Crystal	System	Functional	Remark	Formation energy relative to the unstrained crystal at -2% biaxial strain in the (001) plane, most stable orientation, defect charge 0 [meV]
zincblende GaP	H(i)-Zn(Ga) complex, in its lowest form at each charge	DFT-HSE06	it may have changed its form; not checked against measurements	96